crystal	space group	theory	result
triclinic YbB₂O₄Cl	P1̄	r2SCAN meta-GGA	average QTAIM charge of Yb 2.22 e; average QTAIM charge of B 2.43 e; average QTAIM charge of O -1.60 e; average QTAIM charge of Cl -0.70 e
orthorhombic RbNbO(SO₄)₂	Pnma	r2SCAN meta-GGA	average QTAIM charge of Rb 0.93 e; average QTAIM charge of Nb 2.84 e; average QTAIM charge of S 4.09 e; average QTAIM charge of O -1.33 e
V15Pt	Pm-3m	r2SCAN meta-GGA	average QTAIM charge of V 0.15 e; average QTAIM charge of Pt -2.19 e
triclinic C₈H₈OS₂	P1̄	r2SCAN+rVV10	average QTAIM charge of C 0.06 e; average QTAIM charge of H 0.04 e; average QTAIM charge of O -1.15 e; average QTAIM charge of S 0.17 e